Calculated properties

Task: estimate the EAM (force field) result for the Ti-W compound TiW [P4/mmm].
Answer: energy relative to the Fd-3m order 65.41 meV/atom